{"compound": "HfSi5N8", "space_group": "I-4, #82", "system": "neutral nitrogen vacancy (VN) (next to 2 Si), 28 atoms per supercell, pure elements as reference", "method": "TPSS", "remark": "doubtful: it includes the strain energy of another functional's geometry", "ΔEf [eV]": 2.8}
{"compound": "WTiSe4", "space_group": "P-6m2", "system": "neutral Se vacancy (next to 3 W), 24-atom cell, from the pure elements", "method": "DFT-PBE", "remark": "doubtful: it includes the strain energy of another functional's geometry", "ΔEf [eV]": 3.2}
{"compound": "AlHf2VO8", "space_group": "I-4", "system": "neutral O vacancy (next to 1 Al), 24-atom cell, from the pure elements", "method": "DFT-PBE", "ΔEf [eV]": 4.0}
{"compound": "Ti2CSn MAX phase", "system": "neutral titanium self-interstitial (Ti(i)), 32 atoms per supercell, pure elements as reference", "method": "DFT-PBE", "ΔEf [eV]": 5.7}
{"compound": "burnt lime", "space_group": "I4/mmm, #139", "system": "neutral oxygen vacancy (VO), (001) biaxial strain ε = +3%, 32-atom cell, O-rich limit", "method": "DFT-PBE", "ΔEf [eV]": 6.5}
{"compound": "Zr2AlN MAX phase", "system": "neutral aluminum vacancy (VAl), 32 atoms per supercell, pure elements as reference", "method": "PET-OMAD-S (machine-learned potential)", "ΔEf [eV]": 2.7}
{"compound": "Sc2MgO4", "space_group": "Fd-3m, #227", "system": "neutral magnesium vacancy (VMg), 28 atoms per supercell, pure elements as reference", "method": "DFT-PBE", "remark": "doubtful: it includes the strain energy of another functional's geometry", "ΔEf [eV]": 8.9}
{"compound": "2H-tantalum disulphide", "space_group": "P63/mmc, #194", "system": "neutral sulfur vacancy (VS), supercell size: 24 atoms, chemical potential limit: S-rich", "method": "PBE+D3(BJ)", "ΔEf [eV]": 2.9}
{"compound": "ordered Hf0.5Zr0.5C", "space_group": "P4/mmm, #123", "system": "neutral zirconium vacancy (VZr), 32 atoms per supercell, pure elements as reference", "method": "DFT-PBE", "ΔEf [eV]": 8.9}
{"compound": "ordered Ta0.5Nb0.5C", "space_group": "R-3m, #166", "system": "neutral tantalum vacancy (VTa), 28 atoms per supercell, pure elements as reference", "method": "PET-MAD-S 1.6 (machine-learned potential)", "ΔEf [eV]": 3.9}
{"compound": "ordered MoS1.25Te0.75", "space_group": "P3m1, #156", "system": "neutral molybdenum vacancy (VMo) (site 1 of 4), 36 atoms per supercell, pure elements as reference", "method": "PBE+D3(BJ)", "ΔEf [eV]": 4.0}
{"compound": "TiNbRu4Al2", "space_group": "R-3m", "system": "neutral Ru vacancy (next to 4 Al, 3 Nb and 1 Ti), 32-atom cell, from the pure elements", "method": "DFT-r2SCAN", "remark": "doubtful: it includes the strain energy of another functional's geometry", "ΔEf [eV]": 2.7}
{"compound": "PbGe", "space_group": "F-43m", "system": "neutral Pb-on-Ge antisite, 32-atom cell, Pb-rich", "method": "PET-MAD-S 1.6 (machine-learned potential)", "ΔEf [eV]": 0.4}
{"compound": "TiTaC2", "space_group": "R-3m", "system": "neutral Ti-on-Ta antisite, 28-atom cell, from the pure elements", "method": "DFT-PBEsol", "ΔEf [eV]": -0.5}
{"compound": "TiPtSi", "space_group": "Pnma, #62", "system": "neutral titanium vacancy (VTi), 24 atoms per supercell, pure elements as reference", "method": "MACE-MPA-0 (machine-learned potential)", "ΔEf [eV]": 2.8}
{"compound": "HfZrO4", "space_group": "P-4m2", "system": "neutral Zr vacancy, 24-atom cell, from the pure elements", "method": "DFT (LDA)", "remark": "doubtful: it includes the strain energy of another functional's geometry", "ΔEf [eV]": 17.4}
{"compound": "In8Se5S3", "space_group": "Pm", "system": "neutral Se vacancy (site 1 of 5), 32-atom cell, from the pure elements", "method": "MACE-MPA-0+D3(BJ) (machine-learned potential)", "ΔEf [eV]": 2.4}
{"compound": "LuBa2Cu3O6", "space_group": "P4/mmm, #123", "system": "neutral copper vacancy (VCu) (4-fold site), 48 atoms per supercell, pure elements as reference", "method": "DFT-PBEsol", "remark": "doubtful", "ΔEf [eV]": 0.9}
{"compound": "In2Al3AsSb4", "space_group": "Cm", "system": "neutral Sb-on-Al antisite (site 2 of 3), 30-atom cell, from the pure elements", "method": "DFT-PBE", "ΔEf [eV]": 1.6}
{"compound": "tantalum digermanide", "space_group": "P3212, #153", "system": "neutral tantalum vacancy (VTa), supercell size: 27 atoms, chemical potential limit: Ta-rich", "method": "PET-MAD-S 1.6 (machine-learned potential)", "ΔEf [eV]": 2.2}
{"compound": "SrCu2Sb2", "space_group": "P4/nmm, #129", "system": "neutral copper vacancy (VCu) (5-fold site), 30 atoms per supercell, pure elements as reference", "method": "DFT-PBE", "ΔEf [eV]": 0.3}
{"compound": "chromium(III) oxide chloride", "space_group": "Pmmn, #59", "system": "neutral oxygen vacancy (VO), 24 atoms per supercell, pure elements as reference", "method": "DFT-r2SCAN", "remark": "doubtful: it includes the strain energy of another functional's geometry", "ΔEf [eV]": 5.3}
{"compound": "Ga7Te10", "space_group": "R32, #155", "system": "neutral gallium vacancy (VGa) (site 1 of 3), supercell size: 34 atoms, chemical potential limit: Te-rich", "method": "PET-OMat-S (machine-learned potential)", "ΔEf [eV]": 1.0}
{"compound": "BN", "system": "neutral N vacancy in a sheet, 32-atom cell, N-rich", "method": "DFT-PBE", "ΔEf [eV]": 7.7}